Computed values

zircon-type ZrSiO4, Ga-on-Zr substitution (Ga_Zr) by DFT-r2SCAN => r_min(Ga–O), charge state q = +1 1.94 angstrom, Δr(Ga) from the lattice site, q = +1 0.40 angstrom, r_min(Ga–O), charge state q = 0 1.97 angstrom, Δr(Ga) from the lattice site, q = 0 0.26 angstrom, r_min(Ga–O), charge state q = -3 2.28 angstrom, Δr(Ga) from the lattice site, q = -3 0.00 angstrom
tungsten oxide (WO3) (P21/c), Ga-on-W substitution (Ga_W) by DFT-r2SCAN (remark: this charge state isn't settled) => r_min(Ga–O), charge state q = +2 1.79 angstrom, Δr(Ga) from the lattice site, q = +2 0.78 angstrom, r_min(Ga–O), charge state q = +1 1.81 angstrom, Δr(Ga) from the lattice site, q = +1 0.66 angstrom, r_min(Ga–O), charge state q = 0 1.83 angstrom, Δr(Ga) from the lattice site, q = 0 0.56 angstrom
sinoite (Si2ON2), Ga-on-Si substitution (Ga_Si) by DFT-r2SCAN => r_min(Ga–O), charge state q = 0 1.78 angstrom, Δr(Ga) from the lattice site, q = 0 0.16 angstrom, r_min(Ga–O), charge state q = -1 1.81 angstrom, Δr(Ga) from the lattice site, q = -1 0.07 angstrom, r_min(Ga–N), charge state q = -3 1.96 angstrom, Δr(Ga) from the lattice site, q = -3 0.47 angstrom
YAG (Y3Al5O12) (Ia-3d), Ga-on-Y substitution (Ga_Y) by DD-RSH-CAM => r_min(Ga–O), charge state q = 0 1.94 angstrom, Δr(Ga) from the lattice site, q = 0 0.67 angstrom, r_min(Ga–O), charge state q = -2 2.48 angstrom, Δr(Ga) from the lattice site, q = -2 0.01 angstrom